With r2SCAN, we obtain for O on P's site in zinc-blende InP (space group F-43m) (charge +1, Td symmetry) a mean O–In distance over 4 neighbors of the defect O atom in a 64-site cell with one k-point of 2.368 Å and a net integrated spin magnetization of 0 μB.